DFT results

Ru (10-14) GB with O segregated to interstice 1, C to the expanded substitutional site and S to the compressed substitutional site
functional: LDA (SIESTA, on a learned potential's structure, single-ζ)
RA: 0.896 fΩ m²

substitutional Sb on Si site 4 of plane 2, with 4 Si nearest neighbors, in sample 2 of an amorphous Pt0.50Si0.50 contact to Si
functional: a tunnelling model on HSE06+SOC
log10 of the specific contact resistivity in Ω·cm²: -8.89

Cu Σ11(113) GB with a vacancy at the compressed site (2× supercell)
functional: r2SCAN (our DFT code, on a learned potential's structure, mesh ang: 45)
ΔE_seg per defect: -0.0167 eV
E_GB: 1.222 J/m²

oxygen on a monolayer of Pd on Au(111), after 300 L of O2 at 600 K
functional: kinetic Monte Carlo on the mean of r2SCAN and BEEF-vdW
oxygen surface coverage: 0.23 ML

oxygen on a monolayer of Ru on Ag(111) at -3% strain
functional: HSE06 (our DFT code, free layers: 2, k points: 12, layers: 4)
E_ads(O) at 1/4 ML: -3.80 eV
Δφ(θ = 1/4 ML): -0.27 eV

Si0.5Ge0.5 contacted by amorphous Ti0.50(Si,Ge)0.50 (sample 22) with P in place of Ge at site 3 of plane 4 (neighboring atoms: 2 Ge, 2 Si)
functional: HSE06+SOC
ΔE_seg (bulk reference): -0.37 eV
shift in the Schottky barrier for electrons: -0.663 eV

oxygen adsorbed on a Sc bilayer on Zr(0001)
functional: the mean of r2SCAN and BEEF-vdW
E_ads(O) at 1/4 ML: -6.39 eV
differential adsorption energy of oxygen on going from 1/4 to 1/2 monolayer: -6.37 eV
ΔE_swap of the top two layers with O adsorbed: 0.00 eV/atom

substitutional As on Ge site 5 (5 Ti, 1 Ge and 1 Si neighbors) in the amorphous Ti0.33(Si,Ge)0.67 contact film on Si0.5Ge0.5 (sample 2)
functional: r2SCAN (VASP, unrelaxed, k points: 2)
ΔE_seg (bulk reference): -1.07 eV
shift in the Schottky barrier for electrons: -0.064 eV